Computed values

compound, case, theory, remark, result
Bi impurity at the Σ5 (210)[001] symmetric tilt grain boundary in face-centered cubic Cu, A = 0.86 nm² per solute, DFT (r2SCAN), only its sign was checked against measurements, "change in ideal work of separation per segregant atom, Rice-Wang thermodynamic model, segregant at its most favourable site on either fracture surface (negative if embrittling) -1.96 eV; Δ(2γ_int), solute at its most stable site on either fracture surface -0.37 J m-2"
C at the Σ13 (510)[001] symmetric tilt grain boundary in bcc Mo, one solute atom per 0.76 nm², DFT (PBEsol), only its sign in r2SCAN was checked against measurements, "change in ideal work of separation per segregant atom, Rice-Wang thermodynamic model, segregant at its most favourable site on either fracture surface (negative if embrittling) -0.11 eV"
silver impurity at the (10-12)[1-210] symmetric tilt boundary in hexagonal close-packed ruthenium, A = 0.69 nm² per solute, DFT (PBEsol), only its sign in r2SCAN was checked against measurements, "Rice-Wang change in work of separation per solute atom, solute left in its as-cleaved position (negative if embrittling) -0.42 eV"